DFT results

At the r2SCAN+rVV10 level, HoIn15Sb16 [Cm] (remark: 4f moments left out) shows a magnetic moment per atom of 0.0 μB/atom. According to r2SCAN+U, Cu2MgO4 [I41/amd] has a magnetic moment per atom of 0.0 μB/atom. According to r2SCAN+rVV10, Sc4SeS3 [Cmmm] has a magnetic moment per atom of 0.0 μB/atom. At the r2SCAN+U level, Zn2V4O9 [C2/c] (remark: the magnetic order is undecided) shows a magnetic moment per atom of 0.0 μB/atom. At the r2SCAN+rVV10 level, CsMnP [P4/nmm] shows a magnetic moment per atom of 0.0 μB/atom. According to r2SCAN0, Lu8Y7MoO24 [P-3m1] has a magnetic moment per atom of 0.0 μB/atom. At the r²SCAN level, Ba7Sr8NiO16 [C2/m] (remark: the magnetic order is undecided) shows a magnetic moment per atom of 0.1 μB/atom. According to r2SCAN+rVV10, Tl2ThTe3 [C2/m] has a magnetic moment per atom of 0.0 μB/atom.